DFT results

Compound & Space group & Method & Volume [Å³ per atom] \\
\hline
CrNi$_5$C$_2$N$_2$ & Cm, monoclinic & r²SCAN & 9 \\